Calculated properties

According to DFT (r2SCAN), CsFe(OH)F3 (Pnma) has a max. atomic moment of 3.91 μB, a μ_0M_s of 0.00 T and an energetic preference for ferromagnetism over the lowest-lying alternative ordering of -142 meV per magnetic atom.
At the DFT (r2SCAN) level, V3N (I-42m, #121) shows a magnetization M of 0.0 Bohr magnetons per atom.